{"formula": "WZrN2", "sg": "P-6m2", "case": "P = 7.5 GPa", "xc": "PBEsol", "lattice constant a [Å]": 2.932, "lattice constant c [Å]": 5.674, "density [g/cm³]": 11.91, "mean distance to the nearest neighbour [Å]": 2.164}
{"formula": "Hg7SeSTe5", "sg": "Cm", "xc": "r2SCAN", "lattice constant a [Å]": 19.70, "lattice constant b [Å]": 4.560, "lattice constant c [Å]": 11.14, "density [g/cm³]": 7.696, "mean distance to the nearest neighbour [Å]": 2.732, "β of the conventional cell [°]": 111.7}